| compound | system | method | remark | result |
|---|---|---|---|---|
| selenium–rubidium neutral-atom pair in isolation | lowest electronic state found, interaction energy divided by the bare nuclear Coulomb repulsion | scalar-relativistic r2SCAN | not checked against measurements | screening function (0.3 Å apart) 0.134; screening function (0.35 Å apart) 0.105; screening function (0.4 Å apart) 0.0838; screening function (0.45 Å apart) 0.0673; screening function (0.5 Å apart) 0.0554; screening function (0.6 Å apart) 0.0369 |
| an isolated pair of neutral N and Au atoms | lowest electronic state found, the interaction energy over the bare nuclei's repulsion | scalar-relativistic r2SCAN | not checked against measurements | screening function (1.8 Å apart) -0.000512 |
| manganese–platinum neutral-atom pair in isolation | lowest electronic state found, interaction energy divided by the bare nuclear Coulomb repulsion | scalar-relativistic r2SCAN | not checked against measurements; lacks spin-orbit coupling, which matters here | screening function (1.6 Å apart) 0.000278; screening function (1.8 Å apart) -5.74e-05; screening function (2 Å apart) -0.000211 |
| cobalt–hafnium neutral-atom pair in isolation | lowest electronic state found, interaction energy divided by the bare nuclear Coulomb repulsion | scalar-relativistic r2SCAN | not checked against measurements | screening function (0.7 Å apart) 0.0169; screening function (0.8 Å apart) 0.0106; screening function (0.9 Å apart) 0.00676 |